Calculated properties

| crystal | system | theory | remark | apparent activation energy relative to the separated reactants [eV] | activation barrier from the adsorbed state [eV] | reaction energy with the products still adsorbed, referenced to the separated reactants [eV] | ΔE, separated reactants → separated products [eV] |
|---|---|---|---|---|---|---|---|
| a-SiO2 with a surface OH coverage of 4.1 per nm² | reaction O-[C3H9Si]* + Hf(OtBu)4 → O-Hf(OtBu)3* + [C3H9Si]OtBu (Hf(OtBu)4 = tetrakis(tert-butoxo)hafnium) at a full inhibitor layer of (dimethylamino)trimethylsilane (bound by SiMe3(NMe2) + H* → SiC3H9* + C2H7N; 2.8 per nm²), 1.45 nm² cell | r2SCAN+rVV10 | not checked against measurements; one patch of a glass that a learned potential made; the slab has a lower form | 1.95 | 2.77 | 1.63 | -0.23 |